DFT results

Compound; Space group; Functional; Near-Fermi-level density of states (DOS, window half-width ≈ 0.2 eV) [states/eV per atom]
monoclinic IrNiGeSi; Pm; DFT (LDA); 0.347